Q: What does GGA-PBE give for LiBa3Ru2O9 (P63/mmc) (remark: not the ground state)?
A: The formation enthalpy is -1.92 eV/atom.

Task: estimate the DFT-LDA result for gallium(II) sulfide (Fm-3m).
Answer: electronic DOS in a window of about ±0.2 eV centered on the Fermi energy 0.413 states/eV per atom and average Fermi velocity 8.948 10⁵ m/s

Q: What does r²SCAN+SOC give for ditungsten carbide (P-31m)?
A: The mean atomic volume is 12.5 Å3/atom.

Task: estimate the GGA-PBEsol result for PtAgCuIn (Pmmm).
Answer: crystal density 12.70 g cm⁻³, average nearest-neighbor distance ⟨d_NN⟩ 2.770 Å, cell parameter a 3.906 Å, b lattice parameter 3.929 Å, cell length c 4.101 Å and average distance from the In site to its 12 nearest neighbors 2.814 Å

Measurements on AlN (P63mc) find a transverse speed of sound of 6280 m/s (ceramic). Measurements on AlN (wurtzite, P63mc) find a Debye temperature of 962 K (for T < 300 K).
Task: estimate the GGA-PBEsol result for aluminum nitride (P6_3/mmc) (starting prototype: NiAs).
Answer: transverse elastic wave velocity in the polycrystal 6.804 km s⁻¹ and Debye temperature from elastic wave velocities 1093 K

Q: What does PBE0 give for HfSSe (P3m1) (at 0.5 GPa)?
A: The theoretical minimum vertical band gap is 3.132 eV.

Task: estimate the GGA-PBEsol result for AlInO3 (P6_3/mmc).
Answer: crystal density 5.767 g cm⁻³, average nearest-neighbor distance ⟨d_NN⟩ 1.940 Å, cell parameter a 3.256 Å, cell length c 11.91 Å and average distance from the Al site to its 5 nearest neighbors 1.881 Å

Task: estimate the PET-MAD-S 1.6 (machine-learned potential) result for lithium gallium telluride (P4/mmm).
Answer: mean atomic volume 25.1 Å3/atom